Computed values

Compound	Symmetry	Method	Result
C7H14NNaO9P2	P-1, #2	r2SCAN + spin-orbit coupling	spin-orbit-induced spin splitting in the valence band 0.00 meV; linear spin-splitting coefficient for holes 0.00 eV Å; conduction-band spin splitting Δ_c 0.00 meV; spin-splitting parameter α of the conduction band 0.00 eV Å
chromium iridium boride Cr2IrB2	Cmcm, #63	r²SCAN	Ir spin moment magnitude (with SOC) 0.15 μ_B
cesium silver lutetium fluoride Cs2AgLuF6	Fm-3m, #225	r²SCAN	conduction-band density-of-states effective mass 0.52 mₑ; effective density of states in the conduction band at 300 K 9.3e+18 cm⁻³; spacing of the two lowest CBs 2.42 eV; hole effective mass 3.5 mₑ; density-of-states mass m_d* for holes 19 mₑ; N_V (300 K) 2.1e+21 cm⁻³
K2Hf(BO3)2	R-3m, #166	r2SCAN + spin-orbit coupling	spin-orbit-induced spin splitting in the valence band 0.00 meV; linear spin-splitting coefficient for holes 0.00 eV Å; conduction-band spin splitting Δ_c 0.00 meV; spin-splitting parameter α of the conduction band 0.00 eV Å
calcium palladium germanide Ca3Pd4Ge2	C2/m, #12	r²SCAN	CIELAB lightness L* 78; a* (CIELAB colour) 2; b* 14; C*_ab 14
calcium cobalt fluoride CaCoF4	I4_1/a, #88	r2SCAN+U	theoretical minimum direct band gap 4.75 eV
intermetallic YRuSn3	I4mm, #107	r²SCAN	N(E_F) including spin-orbit coupling 0.37 per eV per atom
intermetallic CdIn5Ga4	P4/mmm, #123	r²SCAN	cell volume per atom 22.5 A^3/atom